Simulation summary

Formula & Space group & Case & Functional & Result \\
\hline
Na2PtS2 & Cmc2_1 & 300 K & r2SCAN meta-GGA & κ_lat (a axis) 6.4 W/m·K; κ_L,b 1.1 W/m·K; lattice thermal conductivity along [001] 1.0 W/m·K \\
CuAlTeS & Cc & 300 K & r2SCAN meta-GGA & lattice thermal conductivity 6.9 W/m·K; lattice thermal conductivity κ_l in the absence of isotopic disorder 6.9 W/m·K; polycrystalline lattice thermal conductivity (100 nm grain size) 2.7 W/m·K; phonon thermal diffusivity 4.1 mm²/s; C_V per unit volume 1.67 MJ/(m³ K); anharmonic phonon line width in % of frequency (heat-capacity-weighted average) 2.2 \\